LaPd8Cu4 [I4/mmm, #139] by DFT (r2SCAN) → electrons per atom (filled shells, La 5d) 2.0, band centre from the Fermi level (filled shells, La 5d) -2.91 eV, electrons per atom (filled shells, La 4f) 0.2, band centre from the Fermi level (filled shells, La 4f) -2.04 eV, electrons per atom (filled shells, Pd 4d) 9.4, band centre from the Fermi level (filled shells, Pd 4d) -2.44 eV
Fr4BiSbCl12 [P4/mmm] by r²SCAN+rVV10 → electrons per atom (filled shells, Cl 3p) 5.5, band centre from the valence band top (filled shells, Cl 3p) -2.43 eV
CoZn4 [I4/m] by DFT (r2SCAN) → electrons per atom (filled shells, Co 3d) 8.1, band centre from the Fermi level (filled shells, Co 3d) -1.94 eV, electrons per atom (filled shells, Zn 3d) 10, band centre from the Fermi level (filled shells, Zn 3d) -7.78 eV
Rb2Pa(PO4)2 [P-3, #147] by DFT (r2SCAN) → electrons per atom (filled shells, P 3p) 1.0, band centre from the valence band top (filled shells, P 3p) -8.03 eV, electrons per atom (filled shells, O 2p) 4.9, band centre from the valence band top (filled shells, O 2p) -5.76 eV
Pd9AgBi2 [P4/mmm] by DFT (r2SCAN) → electrons per atom (filled shells, Bi 6p) 2.9, band centre from the Fermi level (filled shells, Bi 6p) -4.52 eV
NaIn2UI6 [R3, #146] by r²SCAN+U → electrons per atom (filled shells, I 5p) 5.3, band centre from the valence band top (filled shells, I 5p) -2.51 eV
AgMgF4 [P2_1/c, #14] by DFT (r2SCAN) → electrons per atom (filled shells, Ag 4d) 9.3, band centre from the valence band top (filled shells, Ag 4d) -2.23 eV, electrons per atom (filled shells, F 2p) 5.7, band centre from the valence band top (filled shells, F 2p) -3.00 eV
LaGaTe2 [P2_1/m, #11] by r²SCAN+rVV10 → electrons per atom (filled shells, Te 5s) 1.7, band centre from the valence band top (filled shells, Te 5s) -10.73 eV, electrons per atom (filled shells, Te 5p) 4.4, band centre from the valence band top (filled shells, Te 5p) -2.21 eV